DFT results

formula, symmetry, case, functional, remark, result
monoclinic Si2GeSn, "Cm, No. 8", +0.5% biaxial strain in the (001) plane, SevenNet-0 (machine-learned potential), -, strain energy per atom 0.371 meV per atom; average in-plane stress (σ_xx + σ_yy)/2 (tensile > 0) 0.473 GPa
ZrSi3Ge4, P3m1, -, DFT-PBE, -, mass per unit volume 4.091 g/cm^3; average nearest-neighbor distance 2.451 Å; a 3.987 Å; unit-cell parameter c 13.74 Å; avg. NN distance at the Zr site (4 neighbors) 2.660 Å
cubic silicon nitride, -, -, revPBE+D3(BJ), doubtful: it includes the strain energy of another functional's geometry, total energy with respect to the P31c structure 30.59 meV per atom
hexagonal KHgSb, "P63/mmc, No. 194", -, DFT-PBE, doubtful: the smearing may have much effect on the result, polycrystalline transverse sound velocity 1.397 km s⁻¹; θ_D from elastic constants 139.8 K
monoclinic In2GaAl2Sb5, "Cm, No. 8", -4.5% biaxial strain in the (001) plane, HSE06@PBE, -, calculated minimum direct band gap 1.007 eV
rhombohedral NbCu5, "R-3c, No. 167", -, DFT-PBE, -, electronic DOS in a window of about ±0.4 eV centered on the Fermi energy 0.587 states/eV per atom
cubic SrBaHf2O6, "Fm-3m, No. 225", -, MACE-MPA-0 (machine-learned potential), -, min. optical phonon freq. at Γ (imag. as negative) -117.9 cm^-1
trigonal GeSiCSn, "P3m1, No. 156", -, DFT-PBE, -, formation energy from the elements 0.1 eV per atom
Sn2Se3S, R-3m, -, DFT (r2SCAN), -, V/N 26 Å³ per atom
monoclinic Pt2PdNiGe4, "Pm, No. 6", at 1.5 GPa, DFT-PBE, -, electronic DOS in a window of about ±0.2 eV centered on the Fermi energy 0.304 states/eV per atom
monoclinic Y2GeSiO7, "Cm, No. 8", -, DFT-PBEsol, -, hole effective mass (harmonic mean over directions) 2.829 m_0
molybdenum disulfide, -, "2D sheet, +1.6% uniaxial strain in its plane, at right angles to a shortest lattice vector", DFT (LDA), -, calculated VBM–CBM gap 1.8 eV